Computed values

Calculations on PdPt3As8 (R-3, #148) with PET-OMAD-S (machine-learned potential) yield an average volume per atom of 17.9 Å³ per atom.
With PET-OMat-S (machine-learned potential), we obtain for Sr3Zn3BiAs2H3 (R3) (at 7.5 GPa) (remark: without LO-TO splitting) a highest optical phonon frequency at Γ of 1261 1/cm.
With HSE, we obtain for TiTaWAl (Imm2, #44) an average volume per atom of 16.3 Å³ per atom.
Calculations on Er2SbO2 (I4/mmm, #139) with PBEsol+SOC yield a density of states N(E) averaged over approximately EF ± 0.2 eV of 1.747 states/eV per atom, a highest spin moment of any atom of 2.595 μ_B and a maximum absolute m_orb over all atomic sites of 3.848 μ_B.
Calculations on Si3C2 (Cm, #8) ((001)-plane biaxial strain: +1.6%) with PET-OMAD-S (machine-learned potential) yield a strain energy of 4.765 meV atom⁻¹ and an average in-plane normal stress (+ tensile, − compressive) of 3.999 GPa.
With r2SCAN+D3(BJ), we obtain for ZrSe2Br2 (C2/m) (-3.6% biaxial strain in the (001) plane, other dimensions held) a strain energy of 23.33 meV atom⁻¹ and an average in-plane normal stress (+ tensile, − compressive) of -4.086 GPa.
With r²SCAN, we obtain for LaHfNbO6 (P-31c, #163) ((0001)-plane biaxial strain: -0.5%) (remark: without LO-TO splitting) a highest optical phonon frequency at Γ of 723 1/cm.
With GGA-PBEsol, we obtain for Sr5CaGa4As8 (C2, #5) an E_f of -0.88 eV atom⁻¹.
Calculations on Cs2LiAgThO4 (Cm) (on the lattice of Rb2LiAgThO4) with mTASK yield a computed direct band gap of 4.396 eV.
Calculations on NiW3B4 (Cm, #8) ([100]–[010] shear strain: +1.8%) with GGA-PBEsol (remark: without LO-TO splitting) yield a highest optical phonon frequency at Γ of 767 1/cm.
With HSE, we obtain for As2SiO5 (Cmc21, #36) (remark: doubtful: this method may have relaxed the cell to another structure than the given one) a frequency of the lowest Γ-point optical mode (negative values denote imaginary frequencies) of 27.64 1/cm.
With r²SCAN, we obtain for ZrTiAs (I4/mmm, #139) (external pressure of 10 GPa) a computed bandgap of 0.00 eV.